First-principles data

| crystal | symmetry | system | functional | me* [m_0] |
|---|---|---|---|---|
| C12H8O4S4 | C222_1 | -2.4% biaxial strain in the (001) plane | r²SCAN+D3(BJ)-ATM | 1.62 |